{"compound": "hexagonal lanthanum oxide", "space_group": "P-3m1", "system": "nearest-neighbor Ge_La–Ge_La pair, charge -1, spin 1/2, about C1 symmetry, nucleus: Ge with 3 O at 1.78 to 1.82 Å, part of the defect and with the most spin", "method": "DD-PBE0 on HSE06 geometries", "remark": "this charge is never the stable one", "quadrupole coupling eQVzz/h of ⁷³Ge [MHz]": 16.3, "net spin on the atom (in its Voronoi cell) [electrons]": 0.501}
{"compound": "alpha-quartz germanium dioxide", "system": "nearest-neighbor Y_Ge–Y_Ge pair, charge -1, spin 1/2, about C1 symmetry, nucleus: Ge with 4 O at 1.73 to 1.77 Å, 2.81 Å from the atom with the most spin", "method": "DD-PBE0 on HSE06 geometries", "remark": "this charge is never the stable one", "quadrupole coupling eQVzz/h of ⁷³Ge [MHz]": -24.8, "net spin on the atom (in its Voronoi cell) [electrons]": -0.003}
{"compound": "cubic yttrium oxide", "space_group": "Ia-3", "system": "nearest-neighbor Ge_Y–Al_Y pair, charge 0, spin 1/2, on the Y site with 6 O at a mean 2.28 Å and the Y site with 6 O at a mean 2.28 Å, about C1 symmetry, nucleus: Ge with 3 O at 1.82 to 1.89 Å, part of the defect and with the most spin", "method": "HSE", "remark": "this charge is never the stable one", "quadrupole coupling eQVzz/h of ⁷³Ge [MHz]": 20.4, "field-gradient asymmetry η": 0.78, "net spin on the atom (in its Voronoi cell) [electrons]": 0.499, "net s spin on the atom (in its PAW sphere) [electrons]": 0.227, "net p spin on the atom (in its PAW sphere) [electrons]": 0.142, "net d spin on the atom (in its PAW sphere) [electrons]": 0.005}